Calculated properties

amorphous InGaZnO4 of low density (4.75 g/cm³), Ga atom (bonded to 4 O; 2.46 Å from the defect) at interstitial H (charge -1; as a hydroxyl; nearest metals Ga at 2.5 Å, Zn at 2.7 Å, In at 2.8 Å, In at 3.1 Å and In at 3.1 Å)
functional: r²SCAN
remark: not checked against measurements; a learned potential made the glass; metals trap two of the electrons, and in HSE06 such forms are almost never as stable as charge +1; includes a lasting rearrangement of the glass; without the cell's charged background, about 0.2 eV higher per unit of positive charge; with the core hole its sign may differ
initial-state Ga 1s binding-energy shift (relative to its element's mean in the defect-free film): 0.35 eV
initial-state Ga 1s binding-energy shift (relative to the same atom without the defect): 0.32 eV